Simulation summary

Task: estimate the DFT (r2SCAN) result for neutral O in an interstitial position (O<sub>i</sub>) in tetragonal GaRuScZr in No. 99 (32 atoms/cell).
Answer: average DOS within approximately ±0.4 eV of the Fermi level 0.359 states/eV per atom

Q: What does r2SCAN+D3(BJ) give for MoSSe in Pnnm (remark: doubtful)?
A: The electron effective mass m* is 0.59 m_0.

Task: estimate the MS1 result for a neutral Zn vacancy (VZn) (site 3 of 4) in monoclinic Cd<sub>3</sub>O<sub>7</sub>Zn<sub>4</sub> in No. 8 (28 atoms/cell) (remark: doubtful).
Answer: calculated width of the largest electronic gap close to E<sub>F</sub> 0.231 eV

Q: What does r2SCANh give for a neutral Zn vacancy in ZnCrPO5 in P-1 (32-atom cell)?
A: The calculated width of the largest electronic gap close to E<sub>F</sub> is 1.732 eV, the calculated gap between the highest occupied and lowest unoccupied levels is 0.877 eV, the net spin magnetization integrated over the cell is 0.000 μB and the maximum site-projected spin moment is 2.501 μB.

Task: estimate the DFT (r2SCAN) result for a neutral Cs vacancy (VCs) in trigonal Cl<sub>6</sub>Cs<sub>2</sub>Th in No. 164 (27-atom simulation cell, with respect to the elemental phases).
Answer: energy of formation 6.31 eV

Task: estimate the DFT (r2SCAN) result for a Sb substitutional on Si (SbSi) in monoclinic AlSc<sub>2</sub>Si<sub>2</sub> in No. 12 (substituted fraction x = 1/12).
Answer: substitution energy 0.67 eV

Q: What does r2SCAN+rVV10+SOC give for a neutral Te vacancy (VTe) (site 2 of 3) in monoclinic MgSn<sub>4</sub>Te<sub>5</sub> in No. 12 (30-atom simulation cell, with respect to the elemental phases) (remark: doubtful: it includes the strain energy of another functional's geometry)?
A: The energy of formation is 2.22 eV.

Task: estimate the DFT-PBEsol result for MgTm in Pm-3m.
Answer: net magnetization 0.60 Bohr magnetons per atom

Q: What does hybrid DFT (HSE06) give for the (100) facet of tetragonal FMnO<sub>3</sub>Sr<sub>2</sub> in No. 129 (5.7 Å thick layer) (remark: not the ground state; doubtful: it includes the strain energy of another functional's geometry)?
A: The E<sub>surf</sub> is 0.89 J/m^2.

Task: estimate the hybrid DFT (HSE06) result for a Zn substitutional on Pd (ZnPd) in tetragonal Ag<sub>3</sub>La<sub>4</sub>Pd in No. 123 (substituted fraction x = 1/4).
Answer: substitution energy 1.00 eV

Q: What does hybrid DFT (HSE06) give for monoclinic Fe<sub>3</sub>Si<sub>4</sub> in No. 12?
A: The net magnetization is 0.84 Bohr magnetons per atom.

Q: What does DFT-PBEsol give for the (100) facet of orthorhombic CaMn<sub>2</sub>NP in No. 63 (5.3 Å thick layer)?
A: The net magnetization is 0.61 Bohr magnetons per atom.

Task: estimate the hybrid DFT (HSE06) result for the (11-20) surface of SrTiF6 in R-3m (14.3 Å film).
Answer: CBM depth below vacuum 4.13 eV

Q: What does hybrid DFT (HSE06) give for Bi substituting for Ge (site 2 of 3) in Ge2Si in C2221 (1 in 32) (remark: doubtful: it includes the strain energy of another functional's geometry)?
A: The substitution energy is 1.47 eV.

Q: What does SevenNet-l3i5 (machine-learned potential) give for trigonal BCGa<sub>2</sub>Nb<sub>4</sub> in No. 162?
A: The G<sub>H</sub> is 63.55 GPa, the VRH Young's modulus is 169.6 GPa, the highest phonon frequency at q = 0 for the cell used in the calculation is 622.5 cm-1, the energy relative to the composition-weighted average of Nb<sub>2</sub>GaC and Nb<sub>2</sub>GaB in their P63/mmc forms is -4.119 meV atom⁻¹, the ν (Hill average) is 0.334 and the polycrystalline longitudinal sound velocity is 5.891 km/s.

Q: What does MACE-MPA-0 (machine-learned potential) give for a neutral B vacancy (VB) in monoclinic BBa<sub>2</sub>Ge<sub>2</sub>Ir<sub>2</sub> in No. 12 (28-atom simulation cell, with respect to the elemental phases)?
A: The energy of formation is 1.30 eV.

Q: What does PBEsol+D3(BJ) give for monoclinic CdMgO<sub>3</sub>Zn in No. 10 (remark: doubtful: it includes the strain energy of another functional's geometry)?
A: The formation energy from the elements is -1.70 eV/atom.

Task: estimate the PET-OMat-S (machine-learned potential) result for a neutral Ti vacancy (VTi) in cubic Cu<sub>3</sub>S<sub>4</sub>Ti in No. 215 (32-atom simulation cell, with respect to the elemental phases).
Answer: energy of formation 5.93 eV

Q: What does r2SCAN+rVV10 give for a neutral Pt vacancy (VPt) in rhombohedral Pt<sub>3</sub>RhSb<sub>8</sub> in No. 148 (24 atoms/cell)?
A: The average DOS within approximately ±0.4 eV of the Fermi level is 0.388 states/eV per atom.

Q: What does r2SCAN+D3(BJ) give for a 2D sheet of monoclinic InS<sub>3</sub>Sc in No. 11 (1-layer)?
A: The energy of cleavage is 0.30 J/m^2.

Q: What does AM05 give for the (100) facet of tetragonal HgNa<sub>2</sub>Se<sub>4</sub>Sn in No. 82 (13.5 Å thick layer)?
A: The calculated electronic band gap is 1.46 eV.

Task: estimate the DFT (r2SCAN) result for tetragonal ordered TiMnCoGa<sub>0.5</sub>Al<sub>0.5</sub> in No. 115 (remark: doubtful).
Answer: average DOS within approximately ±0.4 eV of the Fermi level 0.782 states/eV per atom, spin polarization P close to the Fermi level -33.69 % and maximum site-projected spin moment 3.603 μB

Q: What does DFT-PBEsol give for Ti6RuFe in I4/mmm?
A: The average DOS within approximately ±0.2 eV of the Fermi level is 1.155 states/eV per atom, the G<sub>H</sub> is 67.65 GPa, the VRH Young's modulus is 176.7 GPa, the elastic modulus C<sub>11</sub> is 233.3 GPa, the elastic modulus C<sub>12</sub> is 140.8 GPa and the elastic modulus C<sub>13</sub> is 101.4 GPa.

Q: What does HSE06+D3 give for a 2D sheet of monoclinic S<sub>4</sub>TeZr in No. 12 (1-layer)?
A: The calculated electronic band gap is 1.80 eV.